Calculated properties

ωB97M-V/SMD//B3LYP-D4 predicts that the aqueous cleavage of the Ge-O bond of Ge(OH)3-OSiH3 (a cluster model of SiGe's oxide) by H3PO4 (no further explicit waters, etchant at 1 mol/L, associative path) (remark: this method missed its lab check; the change with temperature is unreliable) has a free energy of activation ΔG_act (80 °C, max. rise from reactants or any prior minimum) of 55.4 kJ mol⁻¹, a log10 of the per-bond transition state theory rate in s⁻¹ at 80 °C in 1 M etchant of 4.7, a free energy of activation ΔG_act (160 °C, max. rise from reactants or any prior minimum) of 71.6 kJ mol⁻¹ and a log10 of the per-bond transition state theory rate in s⁻¹ at 160 °C in 1 M etchant of 4.3.
r2SCAN predicts that O interstitial near the amorphous SiO2/amorphous InGaZnO4 interface (5.1 Å into a-InGaZnO4 from interface 1, q = +2: 1 O neighbours, q = 0: 1 Ga + 1 In + 1 Zn neighbours) (remark: one site in one model; includes a wider rearrangement of the stack; the defect moves or rebonds away from this site; not converged with the cell's size; its depth differs with its charge; the same calculation in HSE06 missed its lab check) has an effective correlation energy U_eff at charge state +1 of -0.47 eV.
r2SCAN gives interstitial P in HfO2 (space group Pca21) (remark: the guest may have taken a host atom's site) a QTAIM charge of the P atom with the defect in the -3 charge state of -1.34 e.
RPBE predicts that one adsorbed Nb atom on an Ir(100) substrate (remark: the same calculation in r2SCAN+rVV10 missed its lab check on metal adatoms) has an energy change on adsorbing an isolated atom on the surface (negative if bound) of -7.515 eV.
rev-vdW-DF2 gives Al substituted for one N atom 2.1 Å below the TiN(100) surface (remark: metastable, as a structure with a displaced host atom lies over 1 eV lower) a height h of Al above the top atoms of the bare surface of -1.65 Å, an Al displacement from the ideal lattice site of 0.50 Å, a shortest d(Al–Ti) of 2.28 Å, a shortest d(Al–N) of 2.77 Å, a Bader charge on Al of 0.18 e and a maximum host-atom displacement Δr_max of 0.81 Å.
RPBE ΔSCF on r2SCAN+rVV10 geometries predicts that a surface Re atom (bonded to 9 Re, and to Si of the adsorbate; level with the adsorbate-free surface's top heavy atom; one of 2 alike) beside the adsorbed product of the step SiMe3(NMe2) → SiMe3* + NMe2* on clean Re(0001) (adsorption density 0.95 nm⁻²) (remark: its lab check passed, but had no case like this; the product may have lower forms) has a Re 4f7/2 BE (vs. EF, one-point calibration to experiment) of 40.31 eV and a Re 4f7/2 chemical shift referenced to the substrate's own Re 4f7/2 line of -0.12 eV.
rev-vdW-DF2 predicts that the transition state for diffusion of N into the Si-terminated NbSi2(10-12) surface (the most weakly bound atom of an adsorbed layer of 4.9 N atoms/nm² (5 per cell), with the others left on the surface, between its most stable site on the surface and that up to 2.15 Å deep) has a height h of N above the top atoms of the bare surface of 0.04 Å, a shortest d(N–Si) of 1.75 Å, a shortest d(N–Nb) of 1.86 Å, a distance d_N–N to the nearest neighbouring N of the overlayer of 2.60 Å and a Bader charge on N of -1.43 e.
RPBE//rev-vdW-DF2 gives Si2H6* + I* → SiH3SiH2* + HI* on Si-terminated tetragonal MoSi2(112) at a precoverage of 5.6 I/nm² (supercell area of 1.24 nm²) (remark: not checked against measurements; the surface itself rearranges; the layer rearranges into a higher form than its reference, and a lower one may exist; the search may have missed a lower arrangement of the layer) a ΔE_rxn (species adsorbed separately) of 0.48 eV.
r2SCAN+rVV10//rev-vdW-DF2 predicts that TiBr4 adsorbed on the Al-terminated (110) face of Al3Ti after preadsorption of 5.7 C2H5 species per nm² (supercell area of 1.4 nm²) (remark: the same calculation in rev-vdW-DF2 missed its lab check on clean surfaces) has a binding energy to the surface (negative if bound) of -0.42 eV.
LC-ωPBE-D3(BJ)/SMD//B3LYP-D4 predicts that the wet-etch step in which H3PO4 in water breaks the Ge-O bond of the GeO2 cluster model Ge(OH)F2-OGe(OH)3 (3 additional explicit H₂O, etchant at 1 mol L⁻¹, associative reaction path) (remark: this method missed its lab check) has a Gibbs free energy of the fourth intermediate (adduct) relative to the separated reactants at 25 °C of -3.6 kJ mol⁻¹.
PBEsol ΔSCF on r2SCAN+rVV10 geometries predicts that a surface Ta atom (bonded to 10 Ta, and to Cl of the adsorbate; level with the adsorbate-free surface's top heavy atom; one of 6 alike) beside intact adsorbed HfCl4 on clean Ta(110) (adsorption density 0.81 nm⁻²) (remark: its lab check passed, but had no case like this; partly dissociated, with a bond stretched by over 18%) has a Ta 4f7/2 BE (vs. EF, one-point calibration to experiment) of 22.09 eV and a Ta 4f7/2 chemical shift referenced to the substrate's own Ta 4f7/2 line of 0.52 eV.
r2SCAN+rVV10 predicts that an α-In2Se3-type monolayer of Ga2SSe2 (Se-Ga-S-Ga-Se from the bottom) (in a form with sixfold metals and the middle anion centred (AbCaB), on its own relaxed lattice) (remark: not checked against measurements) has a relative energy with respect to the polar structure of 552.87 meV per 5-atom cell.
B3LYP-D4/C-PCM gives the first intermediate in the aqueous cleavage of the Si-N bond of SiF3-N(CH3)SiH3 (a cluster model of SiCN) by water (3 further explicit waters, in pure water, associative path; at this point: adduct) a Si-N bond distance (bond to the leaving group) of 1.720 Å, a new-bond length d(Si–O) of 1.737 Å and an angle of the new bond relative to the bond to the leaving group of 124 deg.
RPBE//rev-vdW-DF2 gives the HF(a) → F(a) + H(a) dissociation step on the Pt(111) facet (remark: not checked against measurements) a ΔE_rxn (species adsorbed separately) of 0.74 eV.
r2SCAN with HSE06 band edges predicts that Ta on Zn's site in MgZnO2 (space group Pmc21) (an ordered alloy) (remark: spin-orbit coupling matters here, and is left out; less sure for a partly filled d or f shell; a lower state may be missing; an unsure finite-size correction; the host's gap may be too narrow) has a (+1/+3) CTL above the VBM of 3.16 eV and a (+1/+3) CTL below the CBM of 0.71 eV.
PBEsol ΔSCF on HSE06 geometries gives the mean line of the regular O atoms inside the β-Ga2O3 in a stack of β-phase Ga2O3(001) with an amorphous SiO2 overlayer (remark: one small model of the interface) a core-level O 1s binding energy (from the valence band maximum of β-Ga2O3, calibrated to one measured line) of 529.08 eV.